When Hf2Ir5AlB2 (P4/mbm, no. 127) is calculated with PBEsol, the magnetic moment is 0.00 Bohr magnetons per atom.